ωB97X-D3(BJ) gives gaseous MoO2Cl(OMe)⁺ (doublet, cation of: chloro(methoxo)dioxomolybdenum) a minimum Hirshfeld spin population ρ_s among O atoms bonded only to the central Mo of 0.01, a max. Hirshfeld spin on one terminal O atom at the central Mo of 0.06, a Hirshfeld spin population on the Cl atom of 0.00 and a Hirshfeld spin pop. on OMe of 0.96.